Computed values

1. amorphous Ge21Se63.2Te15.8: hybrid DFT (HSE06) (remark: a learned potential made the glass) computed bandgap energy with band tails omitted 2.039 eV
2. amorphous In78Ga13Hf9 oxide: r²SCAN+rVV10 (remark: a learned potential made the glass; this method failed its lab check; its conductivities tend to be low) kAF (T = 300 K) 0.786 W m-1 K-1, thermal diffusivity at 300 K 0.314 mm²/s
3. amorphous SiYOxNy (Si:Y = 86:14, O:N = 44:56): DFT (r2SCAN) (remark: a learned potential made the glass) dielectric constant κ (static) 8.951
4. amorphous HfZrScOxNy (Hf:Zr:Sc = 85:9:6, O:N = 50:50): r²SCAN+rVV10 (remark: a learned potential made the glass) specific heat capacity in the harmonic approximation at 500 K 0.308 J/g·K, specific heat capacity in the harmonic approximation at 600 K 0.318 J/g·K